Computed values

Mn at the Al position in alpha-AlF3 was studied in r2SCAN meta-GGA (remark: this charge state isn't settled), where its nearest-neighbor Mn-F distance (charge state 0) equals 1.87 Å, its magnitude of the Mn displacement from its lattice site for defect charge 0 equals 0.00 Å, its nearest-neighbor Mn-F distance (charge state -1) equals 2.04 Å and its magnitude of the Mn displacement from its lattice site for defect charge -1 equals 0.00 Å.